First-principles data

BeCu2SnSe4 [C2, No. 5] by sX-LDA => calculated electronic band gap 1.25 eV
C6H4ClNO2 [P-1] by rev-vdW-DF2 => calculated electronic band gap 3.30 eV
Na2MnSnSe4 [I-4], +2.4% uniaxial strain along [001], other dimensions held by PBEsol+DMFT => calculated electronic band gap 1.59 eV
V2WSiGe5 [P1, No. 1], under uniaxial strain of -2.4% in the [010] direction by HSE06 => calculated electronic band gap 0.00 eV
ZrCu3S4 [P-43m, No. 215], under biaxial strain of -0.5% in the (001) plane by r2SCAN => calculated electronic band gap 0.00 eV
AgSnAs [C2, No. 5], using the AuSnAs cell parameters by LDA => calculated electronic band gap 0.00 eV
Ta5CN4 [R-3m, No. 166], at 4.5 GPa by HSE06 => calculated electronic band gap 0.00 eV
ScPd4ZnGa2 [P4/mmm, No. 123], P4/mmm atomic arrangement with 100% mixed pairs by r2SCAN-L => calculated electronic band gap 0.00 eV
Y2Zr2BiSb [Cmcm, No. 63] by MVS => calculated electronic band gap 0.00 eV
Tl3SeO4F [I4/mcm, No. 140], under uniaxial strain of +2.4% in the [001] direction by HSE06@PBE => calculated electronic band gap 3.96 eV
LuGa2Al2 [I4/mmm, No. 139], under biaxial strain of +1% in the (001) plane by HSE06 => calculated electronic band gap 0.00 eV
Ca3Bi3As2PS3 [Cm, No. 8] by r2SCAN+D3(BJ) => calculated electronic band gap 1.28 eV
C10H10Br6IN2P [C2/m, No. 12], at 1 GPa by r2SCAN+D4 => calculated electronic band gap 0.67 eV
ScB3N4 [P-43m], P-42m order by B3PW91 (remark: doubtful: a label or description may not fit the structure that was computed) => calculated electronic band gap 4.60 eV
MoPt [Pmma], +1% uniaxial strain along [100], other dimensions held by HSE06 => calculated electronic band gap 0.00 eV
Mg2CdS2Te [Cmc21, No. 36], under biaxial strain of +4.5% in the (001) plane by HSE06 => calculated electronic band gap 2.63 eV
ZnAc2O4 [I4/mmm, No. 139] by PBEsol => calculated electronic band gap 0.73 eV
CaSn2S3 [I4/mmm, No. 139] by PBEsol (remark: doubtful: the gap is so narrow that the bands may be crossed or inverted) => calculated electronic band gap 0.04 eV
C11H20N2O3 [P1, No. 1] by HSE06+D3(BJ) => calculated electronic band gap 6.32 eV
Bi2Te3-type In2Te3 [R-3m, No. 166], under uniaxial strain of +1.5% in the [11-20] direction by r2SCAN+D3(BJ) => calculated electronic band gap 0.00 eV [lab value: unstrained In2Te3 (ZnS type, F-43m): band gap 1.02 eV (298 K)]
Sc2MnTeO8 [Cmmm], spins alternating (110) planes by HSE06 => calculated electronic band gap 2.22 eV
K2TlInSb2 [Cm] by TPSSh => calculated electronic band gap 0.38 eV
MgPb4SSe4 [I4/m, No. 87], biaxially strained by +1% in the (001) plane, cell otherwise fixed by HSE06 => calculated electronic band gap 1.38 eV
shandite-type Ni3In2Se2, under biaxial strain of +1% in the (0001) plane by r2SCAN => calculated electronic band gap 0.00 eV